DFT results

| crystal | space group | system | method | result |
|---|---|---|---|---|
| ordered InSbSe1.5Te1.5 | Imm2, No. 44 | -1% strain applied along the [001] axis | r2SCAN | calculated energy gap 0.00 eV |
| Nb3HfO8 | Immm, No. 71 | - | r2SCAN | average volume per atom 12.0 A^3/atom |